DFT results

At the rev-vdW-DF2 level, the reaction SiHCH3* → CH3* + SiH* on Si-terminated IrSi(011) (axes b < a < c) (remark: not checked against measurements) shows a ΔrE for separately adsorbed species of 0.04 eV.
At the HSE06-D3(BJ)//r2SCAN+rVV10 level, the reaction O-H* + HfCp(NMe2)3 → O-Hf(C5H5)(NMe2)2* + HNMe2 (HfCp(NMe2)3 = (cyclopentadienyl)tris(dimethylamido)hafnium) at a full inhibitor layer of butylphosphonic acid (bound by BuPO3H2 + OH* → PC4H10O3* + H2O; 3.3 per nm²), less one molecule per cell, on amorphous HfO2 with 6.7 OH per 100 Å² of surface (slab cell with a surface area of 1.19 nm²) (remark: not checked against measurements; one patch of a glass that a learned potential made) shows an energy change of reaction from isolated reactants to adsorbed products of -1.29 eV and a net reaction energy with reactants and products at infinite separation of -1.32 eV.
At the optB88-vdW//rev-vdW-DF2 level, the decomposition of adsorbed Mo(N(CH3)2)2 to adsorbed Mo(N(CH3)2) and adsorbed N(CH3)2 on the (321) surface of molybdenum (remark: this method puts whole depositions too far uphill) shows a ΔrE for separately adsorbed species of -0.43 eV.
At the HSE06-D3(BJ)//r2SCAN+rVV10 level, the reaction MoCl5 → MoCl4* + Cl* at a full inhibitor layer of dichlorodimethylsilane (bound by SiMe2Cl2 + H* → SiC2H6Cl* + HCl; 3.6 per nm²), less one molecule per cell, on amorphous Al2O3 with 7.2 OH per 100 Å² of surface (slab cell with a surface area of 1.11 nm²) (remark: not checked against measurements; in the adsorbed product the ligand only bridges to the surface; one patch of a glass that a learned potential made; the slab has a lower form) shows an energy change of reaction from isolated reactants to adsorbed products of -0.30 eV.
At the r2SCAN+rVV10//rev-vdW-DF2 level, the reaction Al(C2H5)2(Cp)* → Al(C2H5)(Cp)* + C2H5* on Al-terminated RuAl(100) (remark: this method puts whole depositions too far uphill) shows a ΔrE for separately adsorbed species of 0.14 eV.
According to r2SCAN+rVV10, the reaction Mg-O + H2O → Mg-OH + H-O of one molecule with one Mg-O bond in MgSiO3 glass (at one 1.97 Å bond picked for a low transition state and for a low product, with the attacked Mg bonded to 4 O, and the leaving O to 1 Si and 2 Mg at angles of 91° and 141° to the bond) (remark: this method missed its lab check on reaction energies; a learned potential made the glass; other bonds change too; the search is unsure in glasses with a metal; the attacked bond doesn't fully break) has a ΔE_rxn (vs. free molecule + empty glass, negative = favourable) of -1.14 eV.
According to HSE06-D3(BJ)//r2SCAN+rVV10, the reaction OH* + H2 → H* + H2O on Cu2O(100) with 5.6 bridging OH per nm² (a model of copper's native oxide) (1.43 nm² cell) (remark: not checked against measurements) has a net reaction energy with reactants and products at infinite separation of 0.02 eV.
According to r2SCAN+rVV10//rev-vdW-DF2, CCHCHCCHCO(a) → CHCCHCHC(a) + CO(a) on the iridium (111) surface (remark: not checked against measurements) has a ΔrE for separately adsorbed species of -0.96 eV.
According to rev-vdW-DF2, CF3C(O)CO(a) → CC(CF3)O(a) + O(a) on the Rh(211) facet (remark: not checked against measurements) has a ΔrE for separately adsorbed species of -0.50 eV.
According to rev-vdW-DF2, the reaction Ru(Me-amd)2(CO)2* → Ru(CH3NC(CH3)NCH2)(Me-amd)(CO)2* + H* on Ru(10-11) (Me-amd: N,N'-dimethylacetamidinate) (remark: this method puts whole depositions too far uphill) has a ΔrE for separately adsorbed species of -0.61 eV.
At the r2SCAN+rVV10//rev-vdW-DF2 level, the reaction Ru(Me-amd)(CO)* → Ru(Me-amd)* + CO* on Ru/Si-terminated CsCl-type RuSi(110) (Me-amd: N,N'-dimethylacetamidinate) (remark: this method puts whole depositions too far uphill) shows a ΔrE for separately adsorbed species of 0.72 eV.
At the r2SCAN+rVV10//rev-vdW-DF2 level, the reaction SiH2OC(CH3)(CHC(CH3)(O))* → acac* + SiH2* on Sc/Si-terminated ScSi(010) (axes c < a < b) (acac: acetylacetonate) (remark: not checked against measurements; the program warned about an electronic state) shows a ΔrE for separately adsorbed species of -0.54 eV.
At the rev-vdW-DF2 level, the reaction HCl* → Cl* + H* on Si-terminated C54-TiSi2(111) (remark: not checked against measurements) shows a ΔrE for separately adsorbed species of -1.05 eV.
According to optB88-vdW//rev-vdW-DF2, the reaction MoI4* + H* → MoI3* + HI* on Si-terminated Mo3Si(110) (remark: this method puts whole depositions too far uphill) has a ΔrE for separately adsorbed species of 0.14 eV.
At the optB88-vdW//rev-vdW-DF2 level, the Langmuir–Hinshelwood step TaI* + H* → Ta* + HI* on Si-terminated TaSi2(10-12) (remark: this method puts whole depositions too far uphill) shows a ΔrE for separately adsorbed species of 2.64 eV.
According to RPBE//rev-vdW-DF2, loss of one H atom from adsorbed AlH2Cl to the surface, forming AlHCl* and H*, on Al-terminated Al3Ti(110) (remark: this method puts whole depositions too far uphill) has a ΔrE for separately adsorbed species of 0.10 eV.
At the RPBE//rev-vdW-DF2 level, W(CH3)2(ads) → W(CH2)(CH3)(ads) + H(ads) on Si-terminated tetragonal WSi2(112) (remark: this method puts whole depositions too far uphill) shows a ΔrE for separately adsorbed species of -0.33 eV.
According to rev-vdW-DF2, the reaction CH3N(C)CH2CH(CH3)O* + O* → CH3N(C)CH2CH(CH2)O* + OH* on Ni(111) (remark: not checked against measurements) has a ΔrE for separately adsorbed species of 0.81 eV.
At the HSE06-D3(BJ)//r2SCAN+rVV10 level, the reaction [C2H3O2]* + WF6 → F* + [C2H3O2]WF5 at a full inhibitor layer of acetic acid (bound by AcOH + OH* → C2H3O2* + H2O; 3.4 per nm²) on amorphous SiO2 with 4.1 OH per 100 Å² of surface (slab cell with a surface area of 1.45 nm²) (remark: not checked against measurements; one patch of a glass that a learned potential made; the slab has a lower form) shows an energy change of reaction from isolated reactants to adsorbed products of -0.97 eV and a net reaction energy with reactants and products at infinite separation of 0.07 eV.
At the RPBE//r2SCAN+rVV10 level, the etch step Cl2(g) → 2 Cl (each on 1 Si) (Cl2 breaking its Cl-Cl bond) on bare Si(111), with adatoms and rest atoms (2×2) (1.54 nm² cell) (remark: not checked against measurements) shows an energy of reaction, separated reactants to product of -4.67 eV.
At the rev-vdW-DF2 level, loss of one H atom from adsorbed CH3NH2 to the surface, forming CH3NH* and H*, on Al-terminated Al3Ta(110) (remark: not checked against measurements) shows a ΔrE for separately adsorbed species of -0.19 eV.
At the RPBE//rev-vdW-DF2 level, the dissociation of Al(N(CH3)2)3Cl* into Al(N(CH3)2)3* and Cl* on Al-terminated θ-CuAl2(001) (remark: this method puts whole depositions too far uphill) shows a ΔrE for separately adsorbed species of -0.09 eV.
At the ωB97M-V//r2SCAN+rVV10 level, the reaction SiH2Cl2(g) → SiHCl2* + H* (dissociative adsorption) at two neighbouring atoms of a step's edge (bare Si and bare Si) on H-covered 4H-SiC(000-1) with bilayer steps, apart from the reacting sites (lateral cell area of 2.62 nm²) (remark: not checked against measurements; a structure isn't fully relaxed; its electronic state is in doubt) shows a product energy referenced to the separated reactants of -3.58 eV.
According to RPBE//rev-vdW-DF2, CH3OH(a) → CH2OH(a) + H(a) on the Pt(111) facet (remark: not checked against measurements) has a ΔrE for separately adsorbed species of -0.14 eV.